bare rutile TiO2(110), ligand transfer O* + MoF6 → O-MoF5* + F*, which hands F to a top Ti atom (originally bonded to 5 O), 1.15 nm² cell; r2SCAN+rVV10 (remark: not checked against measurements; a barrierless path may exist; sensitive to the slab's thickness); transition-state energy (relative to the separated reactants): -0.40 eV; reverse barrier: 1.39 eV
InF3(01-12) surface, ligand transfer F* + Ga(CH3)3 → CH3* + GaF(CH3)2, which hands CH3 to a top In atom (originally bonded to 6 F), 1.17 nm² surface cell; r2SCAN+rVV10 (remark: this method missed its lab check on barriers; a higher saddle may lie on the way; the barrier may be largely the molecule's release from another site; the saddle may be that of another motion); transition-state energy (relative to the separated reactants): -0.57 eV; reverse barrier (from the adsorbed products): 0.74 eV
amorphous As2Se3, reaction As-Se + NH3 → As-NH2 + H-Se of one molecule with one As-Se bond, at one 2.43 Å bond picked for a low transition state and for a low product, with the attacked As bonded to 3 Se, and the leaving Se to 2 As at an angle of 91° to the bond; PBE0-D3(BJ) on r2SCAN+rVV10 geometries (remark: barely checked against measurements; a learned potential made the glass; probably about 0.2 eV too low, to judge by coupled cluster on molecules); transition-state energy (relative to the free gas and the empty glass): 0.68 eV; activation barrier (from the molecule's lowest state beside the bond): 1.00 eV
porous organosilicate glass (SiCOH) with two methyl groups to three Si (modelled as Si27C18O45H54), reaction Si-CH3 + H2S → Si-SH + CH4 of one molecule with one Si-CH3 bond, at one 1.84 Å bond picked for a low transition state, with the attacked Si bonded to 3 O and 1 C, and the leaving C to 3 H and 1 Si at angles of 111°, 111° and 112° to the bond; r2SCAN on r2SCAN+rVV10 geometries (remark: barely checked against measurements; the glass is a bond-switching model; probably about 0.2 eV too low, to judge by coupled cluster on molecules); transition-state energy (relative to the free gas and the empty glass): 2.30 eV; activation barrier (from the molecule's lowest state beside the bond): 2.45 eV
amorphous phase of Al3O3N, reaction Al-O + H2 → Al-H + H-O of one molecule with one Al-O bond, mean of representative bonds, n = 2; r2SCAN+rVV10 (remark: barely checked against measurements; a learned potential made the glass; probably about 0.2 eV too low, to judge by coupled cluster on molecules; the search is unsure in glasses with a metal; the molecule may have easier ways to react; at some sites the attacked bond doesn't fully break); transition-state energy (relative to the free gas and the empty glass): 2.51 eV
amorphous phase of CaMgSi2O6, reaction Ca-O + NH3 → Ca-NH2 + H-O of one molecule with one Ca-O bond, for cleavage of one typical Ca–O bond of length 2.41 Å, Ca center bound to 7 O, departing O bound to 1 Si and 3 Ca, angles at O of 98°, 101° and 161° to the bond; r2SCAN on r2SCAN+rVV10 geometries (remark: barely checked against measurements; a learned potential made the glass; other bonds change too; probably about 0.2 eV too low, to judge by coupled cluster on molecules; the search is unsure in glasses with a metal; the attacked bond doesn't fully break; includes a lasting rearrangement of the glass); transition-state energy (relative to the free gas and the empty glass): 1.66 eV
α-cristobalite SiO2(101) with 4.9 Q3 silanols (single Si-OH) per nm², reaction O-AlEt2* + O3 → O-AlEt(CH2CH2-OOOH)* (oxidant's insertion; following O-H* + AlEt3 → O-AlEt2* + C2H6; the grafted Al is bonded to one O and one OH of the surface), 1.63 nm² surface cell; HSE06-D3(BJ)//r2SCAN+rVV10 (remark: not checked against measurements; a higher saddle may lie on the way; a lower path may exist; a spin crossing wasn't calculated; one determinant describes ozone poorly); transition-state energy (relative to the separated reactants): -0.36 eV; reverse barrier (from an intermediate): 2.08 eV
fluorosilicate glass (SiOF) with 7% F (modelled as Si36F8O68), reaction Si-F + H2S → Si-SH + HF of one molecule with one Si-F bond, at one 1.58 Å bond picked as typical, with the attacked Si bonded to F at 1.58, O at 1.60, O at 1.60 and O at 1.62 Å, and the leaving F to 1 Si; r2SCAN on r2SCAN+rVV10 geometries (remark: barely checked against measurements; the glass is a bond-switching model; probably about 0.2 eV too low, to judge by coupled cluster on molecules); transition-state energy (relative to the free gas and the empty glass): 2.03 eV; activation barrier (from the molecule's lowest state beside the bond): 2.25 eV